Calculated properties

We ran rev-vdW-DF2 on the surface reaction SiICH₂CHCH₂(a) → CH₂CHCH₂(a) + SiI(a) on NiSi(010) terminated by both Ni and Si atoms (cell with b < a < c) (remark: not checked against measurements) and found that its surface reaction energy ΔE, each adsorbate in its own cell is 0.03 eV.
When the reaction Si3H8* → SiH3SiH2* + SiH3* on Si-terminated CoSi2(111) precovered with 3.4 acac per nm² (1.49 nm² cell, acac: acetylacetonate) is calculated with RPBE//rev-vdW-DF2 (remark: the layer has a lower arrangement that the search missed; the barrier may be too low, as DFT didn't follow the whole path), the E_TS relative to the gas-phase reactant is 2.39 eV.
When Ta on Al's site in AlSb (F-43m) (neutral, 2 unpaired electrons, 1e20 defects/cm³) is calculated with PBEsol (partly with r2SCAN force constants) + T-matrix and Boltzmann transport (remark: the same calculation in r2SCAN missed its lab check; leaves out scattering by the defect's spin or reorientation), the average phonon-defect scattering rate at 0.5 THz due to force-constant changes only is 0.090 ns⁻¹, the average phonon-defect scattering rate at 1 THz due to force-constant changes only is 2.4 ns⁻¹, the average phonon-defect scattering rate at 1.5 THz due to force-constant changes only is 39 ns⁻¹, the average phonon-defect scattering rate at 2 THz due to force-constant changes only is 44 ns⁻¹ and the average phonon-defect scattering rate at 3 THz due to force-constant changes only is 11 ns⁻¹.
When the aqueous-phase reaction Si(CH₂OH)(OH)₂-OSiH₃ + HF + H₃O⁺ breaking the Si-O bond (cluster model of a low-k film or silane monolayer) (3 additional explicit water molecules, 1 M preassociated etchant, associative pathway) is calculated with r2SCAN-D4/SMD//B3LYP-D4 (remark: this method missed its lab check), the ΔG of the reactant complex vs. separated reactants (25 °C) is 8.8 kJ/mol, the ΔG at 25 °C from the separated reactants to the first transition state (Si–F bond formation with hydrogen transfer) is 40.1 kJ/mol, the ΔG of the first intermediate (adduct) vs. separated reactants at 25 °C is 35.3 kJ/mol, the G(INT2, adduct) − G(separated reactants) at 25 °C is 24.9 kJ/mol and the ΔG of the product complex vs. separated reactants (25 °C) is 5.2 kJ/mol.
When an O atom (bonded to 2 In and 1 Ga; 3.80 Å from the defect) at interstitial H (charge -1; as H on metal; nearest metals In at 1.8 Å, In at 2.0 Å, Ga at 2.7 Å, In at 3.5 Å and In at 3.6 Å) in amorphous InGaO_x (In/Ga = 2/1) is calculated with r²SCAN (remark: not checked against measurements; a learned potential made the glass; usually not the lowest form at this charge; includes a lasting rearrangement of the glass; without the cell's charged background, about 0.2 eV higher per unit of positive charge; with the core hole its sign may differ), the O 1s binding energy shift without final-state effects, relative to the O average in the defect-free film is -0.31 eV and the initial-state O 1s core-level binding energy shift relative to the same atom in the defect-free structure is 0.07 eV.
When the aqueous-phase oxidation of SiH₂(SiH₃)-SiH₃ (a model cluster for silicon) by HO₂⁻ at the Si-Si bond (1 further explicit water, etchant at 1 mol/L, multistep oxidation) is calculated with ωB97M-V/C-PCM//B3LYP-D4 (remark: this method missed its lab check; the change with temperature is unreliable; with so few waters the barrier may be far off), the log10 k (Eyring, per bond, k in s⁻¹, 80 °C, 1 M etchant) is 8.8.
We ran transition-state theory on PBEsol with r2SCAN+rVV10's prefactor on an isolated Y adatom on Al(111) (remark: the same calculation in r2SCAN+rVV10 missed its lab check on barriers) and found that its rate constant k_hop(25 °C) per path, easiest direction is 4.4e+09 s⁻¹, its rate constant k_hop(100 °C) per path, easiest direction is 1.4e+10 s⁻¹ and its rate constant k_hop(250 °C) per path, easiest direction is 5.6e+10 s⁻¹.
We ran harmonic transition-state theory on RPBE//rev-vdW-DF2 on adsorbed CH₃CH₂I → adsorbed CH₃CHI + adsorbed H on Rh(111) bearing 2.5 Me-amd ligands per nm² (1.57 nm² cell, Me-amd: N,N'-dimethylacetamidinate) (remark: the barrier may be too high, as the path starts above the reactants' lowest state) and found that its log10 of the backward rate constant in site⁻¹ s⁻¹ at 300 °C and unit coverages is 10.0.
We ran r2SCAN on r2SCAN+rVV10 geometries on a freestanding (011)-oriented antipolar Pbca HfO₂ thin film with a thickness of 8 cation layers (H₂O adsorbed on both surfaces at 6 per 72 Å² each, indexed to lattice parameters 10.0, 5.2 and 5.0 Å) (remark: the same calculation in r2SCAN+rVV10 missed its lab check) and found that its surface energy σ (mean of both faces, relative to the crystal and free H2O at 0 K) is -0.16 J/m² and its average adsorption energy E_ads per H₂O molecule, referenced to the clean slab (negative if favourable) is -1.568 eV.
When a shorted capacitor of wurtzite Al0.67Sc0.33N (0001) on Mo(110) and under Ti-ended TiN(111) (8 cation planes thick, ordered alloy with zigzag chains of the rarer cation, bcc Mo and rock-salt TiN strained to fit the film, abrupt single-domain model, polarized away from the top interface) is calculated with r2SCAN+rVV10 (remark: not checked against measurements), the mean out-of-plane polar shift between the cation and anion sublattices in the bulk is 0.50 angstrom.
When S diffusion along the coincidence interface of Cu(111) with N-terminated wurtzite AlN(000-1) (13:9 coincidence cell, rotation angle 13.9°, AlN strained by -2.2% and -2.2%) is calculated with RPBE (remark: the same calculation in r2SCAN missed its lab check; an idealized interface; the cell's two interfaces act on each other across the thin layer), the [-101] diffusion activation energy, migration plus any defect formation is 0.63 eV, the [1-21] diffusion activation energy, migration plus any defect formation is 0.63 eV, the minimum activation energy over directions, referenced to bulk diffusion is -0.66 eV and the lowest grain-boundary diffusion activation energy relative to bulk, including the segregation energy is -1.38 eV.
We ran r2SCAN on PBEsol geometries on amorphous Ta48Al12N40 (melt-quenched) (remark: a learned potential made the glass) and found that its Fermi-level density of states is 0.34 states/(eV atom).